Calculated properties

[PBEsol] Si: the Si(001) surface with 1 B, 4 P and 1 H added, structure 8eb0b8: energy from the start = -3.52 eV